{"compound": "non-crystalline In-Zn oxide of metal composition In:Zn = 2:1", "system": "In atom (bonded to 5 O; to 6 O without the defect; 2.64 Å from the defect) at an O vacancy (charge +2; the missing O was bonded to 3 In; nearest metals In at 2.2 Å, In at 2.4 Å, In at 2.6 Å, In at 3.2 Å and Zn at 3.3 Å)", "method": "HSE06 on r2SCAN geometries", "remark": "such values missed their lab check, which had only other elements; a learned potential made the glass; the sign means little, as η is near 1", "C_Q(¹¹⁵In) [MHz]": -208}
{"compound": "amorphous Al2O3 surface with OH at an areal density of 7.2 nm⁻²", "system": "surface O atom (bonded to H and 2 Al; donating an H bond to O; 2.5 Å below the adsorbate-free surface's top heavy atom) beside intact adsorbed SiF2, coverage 0.90 per nm²", "method": "r2SCAN on r2SCAN+rVV10 geometries", "remark": "one small patch, and a learned potential made the glass; the surface is metastable, as it has a lower form; a bond of the surface opens", "Bader atomic charge q(O) in the electronic ground state [e]": -1.57, "net Bader charge of the core-ionized oxygen atom, core-hole charge included [e]": -0.92}
{"compound": "gas-phase ion-pair formation e⁻ + BF3(PMe3) → BF3⁻ + PMe3⁺ + e⁻", "method": "B2GP-PLYP-D3(BJ)//ωB97X-D3(BJ)", "remark": "not checked against measurements", "thermochemical onset at 0 K [eV]": 8.95}
{"compound": "gas-phase reaction AlMe2(StBu) → AlMe2(SH) + Me2C=CH2", "method": "ωB97M(2)//PBE0-D3(BJ)", "remark": "not checked against measurements", "enthalpy change of the reaction at 298 K [kJ/mol]": 66.4}
{"compound": "a-SiO2 slab with 4.1 surface OH per nm²", "system": "reaction [CH3O3S]* + MoO2Cl2 → Cl* + [CH3O3S]MoO2Cl at a full inhibitor layer of methanesulfonic acid (bound by MeSO3H + OH* → CH3SO3* + H2O; 3.4 per nm²), less one molecule per cell,, 1.45 nm² cell, gas at 10 Pa", "method": "transition-state theory on ωB97M-V//r2SCAN+rVV10", "remark": "not checked against measurements; one patch of a glass that a learned potential made; the slab has a lower form; with estimated vibrations", "log10 of the forward rate constant from the adsorbed state (s⁻¹) at 400 °C": 1.3}
{"compound": "dissociation of gaseous SnH3(NH2) into SnH3 and NH2", "method": "r2SCAN-D4//ωB97X-D3(BJ)", "remark": "not checked against measurements", "BDE at 0 K [eV]": 2.91}
{"compound": "polar orthorhombic (Pca21) ZrO2 with Gd on 6.25% of the cation sites and F on 3.12% of the anion sites", "system": "stress-free, one quasi-random Zr30Gd2O62F2 cell", "method": "DFT-LDA", "direction-averaged clamped-strain static permittivity": 24.2, "static relative permittivity ε_r along the long axis a at constant strain": 20.6, "κ along b (static, fixed strain)": 26.1, "low-frequency dielectric constant along [001], the polar axis, at constant strain": 25.9}
{"compound": "the product complex of the gas-phase ligand exchange Al(CH3CH(CH3)O)(CH3)2 + Zn(C2H5)2 → Al(CH3CH(CH3)O)(C2H5)(CH3) + Zn(C2H5)(CH3)", "system": "singlet", "method": "r2SCAN-D4//ωB97X-D3(BJ)", "remark": "not checked against measurements", "ΔH_298 with respect to the isolated reactants [kJ/mol]": -91.6}
{"compound": "diamond-cubic Ge", "space_group": "Fd-3m", "system": "substitutional cadmium dopant (CdGe)", "method": "r2SCAN with HSE06 band edges", "remark": "a further charge may be stable; this method missed its lab check", "maximum stable charge state [e]": 0.00, "minimum stable charge q_min [e]": -2}
{"compound": "reaction SiH3SiH2* → SiH3* + SiH2* on Si/Ti-terminated C54-TiSi2(131) (axes a < b < c)", "method": "harmonic transition-state theory on r2SCAN+rVV10//rev-vdW-DF2", "remark": "the same calculation in rev-vdW-DF2 missed its lab check on barriers", "lg(k_rev/s⁻¹) at 300 °C, site-normalised, unit coverages": 4.4}
{"compound": "reaction Mo(CH2CHCHCH2)3(g) + 8 O2(g) → Mo(s) + CH2CHCHCH2(g) + 8 CO2(g) + 6 H2(g)", "method": "r2SCAN+rVV10//rev-vdW-DF2", "remark": "this method missed its lab check, putting depositions too far uphill", "reaction energy (electronic) [eV]": -31.27, "Gibbs reaction energy at 200 °C, all gases at 1 bar each [eV]": -35.74, "Gibbs reaction energy at 300 °C, all gases at 1 bar each [eV]": -36.49, "Gibbs reaction energy at 400 °C, all gases at 1 bar each [eV]": -37.25}
{"compound": "intermediate in the aqueous cleavage of the Ga-O bond of [Ga(OH)3-OSi(OH)3]⁻ (a cluster model of a silicate of Ga) by HCl", "system": "3 further explicit waters, etchant at 1 mol/L, its parts already together, a path on which the metal first binds the new group; at this point: with the bond whole and a new group other than water on the metal", "method": "B3LYP-D4/C-PCM", "Ga–O distance to the leaving group [angstrom]": 1.837, "d(Ga–Cl) of the new bond [angstrom]": 2.233, "angle of the new bond relative to the bond to the leaving group [degrees]": 108}
{"compound": "wurtzite GaN", "space_group": "P63mc", "system": "interstitial O, charge -2", "method": "r2SCAN meta-GGA", "smallest eigenvalue of the on-site force-constant matrix of O [eV/Å²]": 14.2, "intermediate principal on-site spring constant k_mid of oxygen [eV/Å²]": 22.3, "on-site spring constant k_max of oxygen in the direction of greatest stiffness [eV/Å²]": 22.3}
{"compound": "wurtzite ZnO(0001) thin-film capacitor with its top and bottom Al(111) electrodes shorted together", "system": "8 cation planes thick, fcc Al strained to fit the film, single domain, planes counted from the interface that the polarization points away from", "method": "r2SCAN+rVV10", "remark": "not checked against measurements; an electrode reconstructed; an interface reacted", "plane-resolved DOS at E = E_F in cation plane no. 1 [per eV per cation]": 0.19, "plane-resolved DOS at E = E_F in cation plane no. 2 [per eV per cation]": 0.019, "plane-resolved DOS at E = E_F in cation plane no. 3 [per eV per cation]": 0.0067, "plane-resolved DOS at E = E_F in cation plane no. 4 [per eV per cation]": 0.0040, "plane-resolved DOS at E = E_F in cation plane no. 5 [per eV per cation]": 0.0030, "plane-resolved DOS at E = E_F in cation plane no. 6 [per eV per cation]": 0.0069}
{"compound": "wz-Al0.75Sc0.25N:Zn,Si with 4.17% Zn and 4.17% Si as percentages of all cation sites", "system": "stress-free, one quasi-random Al32Sc12Si2Zn2N48 cell, single domain", "method": "HSE06 hybrid DFT", "remark": "the same calculation in r2SCAN+rVV10 missed its lab check", "piezoelectric modulus d33 [pm/V]": 14.4, "piezoelectric modulus d31 [pm/V]": -5.3, "piezoelectric modulus d15 [pm/V]": -2.7, "substrate-clamped piezoelectric response d33,f along c [pm/V]": 8.87}
{"compound": "vacant O site near the boundary between non-crystalline Al2O3 and non-crystalline InGaZn4O7", "system": "3.0 Å into the amorphous Al2O3 from interface 1, at a site bonded to 3 Al", "method": "HSE06 hybrid DFT", "remark": "one site in one model; one charge is only metastable; includes a wider rearrangement of the stack; not converged with the cell's size; this method missed its lab check; includes rebonding", "vertical charge transition level above the VBM of amorphous InGaZn4O7 (charge 0 → +1) [eV]": 0.10, "E_rel (q: 0 → +1, after the vertical transition) [eV]": 2.47, "configuration coordinate displacement ΔQ for the +1/0 transition [amu^½ Å]": 14.4}
{"compound": "reaction Rh(OH)2(g) + e⁻ → Rh(OH)(g) + OH⁺(g) + 2e⁻", "method": "r2SCAN-D4//ωB97X-D3(BJ)", "remark": "not checked against measurements", "thermochemical onset at 0 K [eV]": 16.42}
{"compound": "Rh(CH3C(O)CHC(CH2)O)(C2H4)2* → Rh(C2H4)2* + CH3C(O)CHC(CH2)O* on Rh(211)", "method": "r2SCAN+rVV10//rev-vdW-DF2", "remark": "this method puts whole depositions too far uphill; a pose with a barely broken bond is lower; the slab's lower magnetic state isn't used", "surface reaction energy ΔE, each adsorbate in its own cell [eV]": -0.24}
{"compound": "fourth transition state in the aqueous cleavage of the Si-O bond of SiF3-OAs(OH)2 (a cluster model of arsenic-doped oxide) by HF with H3O⁺", "system": "3 further explicit waters, etchant at 1 mol/L, its parts already together, associative path; at this point: Si-O breaks", "method": "B3LYP-D4/C-PCM", "Si–O distance to the leaving group [angstrom]": 3.006, "imaginary frequency (absolute value) [cm-1]": 41}
{"compound": "IrAl", "space_group": "Pm-3m", "system": "free-standing 2.96 nm thick (110) film, 14 atomic layers", "method": "RPBE on rescaled r2SCAN geometries", "DOS at E_F [states/(eV atom)]": 0.233}
{"compound": "a-InGaZnO (In:Ga:Zn = 2:3:1) with one O atom replaced by F", "system": "at an O site originally bonded to Ga at 1.84 Å, Ga at 1.87 Å, In at 2.07 Å", "method": "HSE06 hybrid DFT", "remark": "a learned potential made the glass; not checked against measurements; one site in one model", "ΔE_rxn of O vacancy filling (½F2 reference, charge 0 → +1, E_F = E_C, negative when favored) [eV]": -3.58, "ΔE_rxn of O vacancy filling (½F2 reference, charge +2 → +1, E_F = E_C, negative when favored) [eV]": -5.17}
{"compound": "the reaction cyclo[CCH(O)CH2CH2CHCHCH2CH2]* + O* → cyclo[CCH(O)CH2CH2CCHCH2CH2]* + OH* on Ir(111)", "method": "harmonic transition-state theory on optB88-vdW//rev-vdW-DF2", "remark": "the same calculation in rev-vdW-DF2 missed its lab check on barriers", "base-10 logarithm of the per-site forward rate constant in s⁻¹ at 200 °C and unit coverages": 0.1, "base-10 logarithm of the per-site forward rate constant in s⁻¹ at 300 °C and unit coverages": 2.4, "base-10 logarithm of the per-site forward rate constant in s⁻¹ at 400 °C and unit coverages": 4.1, "lg(k_rev/s⁻¹) at 300 °C, site-normalised, unit coverages": -0.3}
{"compound": "wurtzite AlN", "space_group": "P63mc", "system": "vacancy of Al next to interstitial H, charge -2, Cs symmetry, local vibrational mode: the 2nd highest of 3, a bend or wag of H across its bond to N", "method": "r2SCAN meta-GGA", "harmonic wavenumber shift Δν for ¹⁵N-for-¹⁴N substitution at one nitrogen atom 1.03 Å from the defect's hydrogen [cm-1]": -3.1}
{"compound": "amorphous multicomponent oxide with In, Ga and Zn cations in a mole ratio of 1:3:6", "system": "Ga atom (bonded to 4 O; 3.02 Å from the defect) at an O vacancy (charge +2; the missing O was bonded to 1 In and 3 Zn; nearest metals Zn at 2.2 Å, In at 2.4 Å, Zn at 2.8 Å, Ga at 3.0 Å and Zn at 3.0 Å)", "method": "LAK on r2SCAN geometries", "remark": "such values missed their lab check; a learned potential made the glass; the sign means little, as η is near 1", "nuclear quadrupole coupling constant C_Q of ⁷¹Ga [MHz]": -9.1}